Computed values

r2SCAN ΔSCF on r2SCAN+rVV10 geometries run on hydroxylated monoclinic HfO2(-111) surface (2.3 terminal OH/nm², 2.3 bridging OH/nm²), Cl atom (bonded to Ge, and to Hf of the surface) of intact adsorbed GeCl4, areal coverage of 0.76 per square nanometer (remark: not checked against measurements; at best metastable, as a reacted form is lower) finished: Cl 2p3/2 BE shift (reference: Cl attached to Ge in GeCl4 vapor) = -2.75 eV, Cl 2p3/2 CLS in the initial-state approximation, relative to Cl bonded to Ge in isolated GeCl4 molecules = -1.33 eV, final-state relaxation contribution to the Cl 2p3/2 chemical shift from chlorine bonded to germanium in the free GeCl4 molecule = -1.42 eV